DFT results

With transition-state theory on rev-vdW-DF2//r2SCAN+rVV10 (no better than guessing on published processes), we obtain for the initial uptake of MoO2Cl2 after the inhibitor acetylacetone (enol) (100 Pa; a layer with a one-molecule gap in each cell wherever it stays) on bare C54-TiSi2(001) versus amorphous HfO2 with 6.7 OH per nm² (precursor at 10 Pa) (remark: this method missed its lab check on sticking probabilities; first steps on ideal surfaces, not a film's selectivity; one patch of a glass that a learned potential made; the slab has a lower form; this approach missed its lab check on selectivity; uptake on HfO2 is rough; uptake on TiSi2(001) may be too high) a log₁₀ of the uptake selectivity ratio, TiSi2(001) over HfO2, at 250 °C of 0.9.